- heavily Br-doped ZnO (P6₃mc) at a doping level of 5.9×10²⁰ cm⁻³ (1.39% of O replaced), periodically doped with neutral impurities, r2SCAN cell parameters from before doping, excluding SOC: DFT (r2SCAN) (remark: the same calculation in HSE06 missed its lab check) ΔE$_{BM}$ (pristine host, rigid-band model, equal electron density) 0.956 eV, rigid-band electron optical effective mass of the undoped host at equal carrier density 0.395 m0, unscreened Drude plasma frequency of the pure host with equivalent rigid-band electron doping 1.43 eV